Computed values

HSE gives an added B atom (bonded to 3 N at 1.46 to 1.50 Å; 6.6 Å into the amorphous Si3N4 from the interface) at a Si dangling bond (backed by three N) with B in place of the Si (charge 0; 6.6 Å into the amorphous Si3N4 from the interface) in a stack of SiO₂ over Si₃N₄ (remark: one small model of the interface) a ground-state intrinsic atomic orbital (IAO) charge on the boron atom of 0.42 e.